## La3CuGeS7 in P63, #173
r²SCAN results
bulk elastic modulus: 64 GPa

## CuAlGe in R-3m
r²SCAN results
bulk elastic modulus: 100 GPa